formula & case & functional & remark & result \\
\hline
gaseous ZrCl4(C2H4) & name: tetrachloro(ethylene)zirconium & G0W0@ωB97X-D3(BJ)//ωB97X-D3(BJ) & not checked against measurements & binding energy of occupied level 13, counted from the highest, with levels of like energy grouped 24.8 eV; binding energy of occupied level 14, counted from the highest, with levels of like energy grouped 25.1 eV; binding energy of occupied level 15, counted from the highest, with levels of like energy grouped 38.8 eV \\
gaseous IrHF3 & name: trifluorohydridoiridium & G0W0@ωB97X-D3(BJ)//ωB97X-D3(BJ) & not checked against measurements & binding energy of occupied level 13, counted from the highest, with levels of like energy grouped 17.1 eV; binding energy of occupied level 14, counted from the highest, with levels of like energy grouped 17.5 eV; binding energy of occupied level 15, counted from the highest, with levels of like energy grouped 17.9 eV; binding energy of occupied level 16, counted from the highest, with levels of like energy grouped 36.4 eV \\
gaseous WF5(NCO) & name: pentafluoro(isocyanato)tungsten & G0W0@ωB97X-D3(BJ)//ωB97X-D3(BJ) & not checked against measurements & binding energy of occupied level 13, counted from the highest, with levels of like energy grouped 35.4 eV; binding energy of occupied level 14, counted from the highest, with levels of like energy grouped 36.9 eV; binding energy of occupied level 15, counted from the highest, with levels of like energy grouped 37.7 eV \\
gaseous Ir(CO)(PH3) & name: carbonyl(phosphine)iridium & G0W0@ωB97X-D3(BJ)//ωB97X-D3(BJ) & not checked against measurements & binding energy of occupied level 13, counted from the highest, with levels of like energy grouped 22.0 eV; binding energy of occupied level 14, counted from the highest, with levels of like energy grouped 34.3 eV \\
gaseous Y(NH2)(OiPr)2 & name: amidodiisopropoxoyttrium & G0W0@ωB97X-D3(BJ)//ωB97X-D3(BJ) & not checked against measurements & binding energy of occupied level 13, counted from the highest, with levels of like energy grouped 18.9 eV; binding energy of occupied level 14, counted from the highest, with levels of like energy grouped 22.3 eV; binding energy of occupied level 15, counted from the highest, with levels of like energy grouped 23.9 eV; binding energy of occupied level 16, counted from the highest, with levels of like energy grouped 24.7 eV; binding energy of occupied level 17, counted from the highest, with levels of like energy grouped 28.9 eV; binding energy of occupied level 18, counted from the highest, with levels of like energy grouped 31.9 eV \\
gaseous MoO2(NMe2) & name: (dimethylamido)dioxomolybdenum & G0W0@ωB97X-D3(BJ)//ωB97X-D3(BJ) & not checked against measurements & binding energy of occupied level 13, counted from the highest, with levels of like energy grouped 16.6 eV; binding energy of occupied level 14, counted from the highest, with levels of like energy grouped 16.9 eV; binding energy of occupied level 15, counted from the highest, with levels of like energy grouped 21.1 eV; binding energy of occupied level 16, counted from the highest, with levels of like energy grouped 23.9 eV; binding energy of occupied level 17, counted from the highest, with levels of like energy grouped 27.0 eV; binding energy of occupied level 18, counted from the highest, with levels of like energy grouped 27.7 eV \\
gaseous NbPhF4 & name: tetrafluoro(phenyl)niobium & G0W0@ωB97X-D3(BJ)//ωB97X-D3(BJ) & not checked against measurements & binding energy of occupied level 13, counted from the highest, with levels of like energy grouped 15.5 eV; binding energy of occupied level 14, counted from the highest, with levels of like energy grouped 16.0 eV; binding energy of occupied level 15, counted from the highest, with levels of like energy grouped 16.3 eV; binding energy of occupied level 16, counted from the highest, with levels of like energy grouped 16.5 eV; binding energy of occupied level 17, counted from the highest, with levels of like energy grouped 16.8 eV; binding energy of occupied level 18, counted from the highest, with levels of like energy grouped 17.4 eV \\
gaseous Co(CO)(NO)(N2) & name: carbonyl(dinitrogen)(nitrosyl)cobalt & G0W0@ωB97X-D3(BJ)//ωB97X-D3(BJ) & not checked against measurements; spin-contaminated & binding energy of occupied level 13, counted from the highest, with levels of like energy grouped 16.0 eV; binding energy of occupied level 14, counted from the highest, with levels of like energy grouped 16.1 eV; binding energy of occupied level 15, counted from the highest, with levels of like energy grouped 16.7 eV; binding energy of occupied level 16, counted from the highest, with levels of like energy grouped 16.9 eV; binding energy of occupied level 17, counted from the highest, with levels of like energy grouped 17.4 eV; binding energy of occupied level 18, counted from the highest, with levels of like energy grouped 19.2 eV \\